Simulation summary

Zr2CS2 (P-3m1) | r2SCAN | net magnetic moment μ: 0.00 μB per atom
BiCuTiO4 (Pmc2_1, #26) | r2SCAN+rVV10 | net magnetic moment μ: 0.00 μB per atom
KFeSiO4 (P21/c) | r2SCAN+U | net magnetic moment μ: 0.00 μB per atom
Rb8Ag2WS8 (C2, #5) | r2SCAN | net magnetic moment μ: 0.00 μB per atom
CaCuZnMnSe4 (P3m1, #156) | r2SCAN | net magnetic moment μ: 0.00 μB per atom
CaBi2O6 (P-31m, #162) | r2SCAN | net magnetic moment μ: 0.00 μB per atom
Fe5Ni5Si6 (Amm2, #38) | PBEsol | net magnetic moment μ: 0.00 μB per atom
MnSi2P4 (Cm, #8) | PBEsol | net magnetic moment μ: 0.13 μB per atom
Mn3Al2B3 (Cmcm, #63) | r2SCAN | net magnetic moment μ: 0.00 μB per atom
Zn6Mn2As2Te5 (I-4m2, #119) | r2SCAN+rVV10 | net magnetic moment μ: 0.00 μB per atom
Pb2TiReO6 (C2/m, #12) | HSE06 | net magnetic moment μ: 0.00 μB per atom
GaTi3O6 (P-1, #2) | r2SCAN+U | net magnetic moment μ: 0.00 μB per atom
BiHg3TeS3Br (P63mc) | r2SCAN+rVV10 | net magnetic moment μ: 0.00 μB per atom
Sc3In2N5 (Pnma) | r2SCAN | net magnetic moment μ: 0.00 μB per atom
Cu2MoO3 (P4mm, #99) | r2SCAN | net magnetic moment μ: 0.00 μB per atom
SrZr2N2S2 (Amm2, #38) | r2SCAN | net magnetic moment μ: 0.00 μB per atom
Co4AgZn5 (P4/mmm, #123) | PBEsol (remark: the magnetic order is undecided) | net magnetic moment μ: 0.20 μB per atom
TlLaTe2 (R-3m) | r2SCAN+rVV10 | net magnetic moment μ: 0.00 μB per atom
Y3Rh2Ge (Immm, #71) | r2SCAN | net magnetic moment μ: 0.00 μB per atom
Na2HfS3 (C2/m, #12) | r2SCANh | net magnetic moment μ: 0.00 μB per atom
CuAuCdO (P4mm, #99) | r2SCAN | net magnetic moment μ: 0.00 μB per atom
AlCr3S4 (Pm-3m, #221) | r2SCAN | net magnetic moment μ: 0.51 μB per atom
BiZn2RhO5 (Cmcm, #63) | r2SCAN+rVV10 | net magnetic moment μ: 0.00 μB per atom
La2In3N5 (P63/mmc) | r2SCAN | net magnetic moment μ: 0.00 μB per atom
Sr2CaH6 (Pnma, #62) | r2SCAN | net magnetic moment μ: 0.00 μB per atom
Mn2FeS3 (P6_3/mcm, #193) | r2SCAN | net magnetic moment μ: 0.00 μB per atom
BiPtTiO6 (P2_12_12, #18) | r2SCAN+rVV10 | net magnetic moment μ: 0.00 μB per atom
Li2SrCr2Se5 (P6_3/mmc, #194) | r2SCAN (remark: the magnetic order is undecided) | net magnetic moment μ: 0.63 μB per atom
Sr3WTe5 (Pm, #6) | r2SCAN | net magnetic moment μ: 0.00 μB per atom
YTaF8 (C2/c) | r2SCAN+rVV10 | net magnetic moment μ: 0.00 μB per atom
Sc2Fe3Si3 (Im-3m, #229) | r2SCAN | net magnetic moment μ: 0.68 μB per atom
CoMnBO5 (P-1) | r2SCAN+U (remark: the magnetic order is undecided) | net magnetic moment μ: 0.00 μB per atom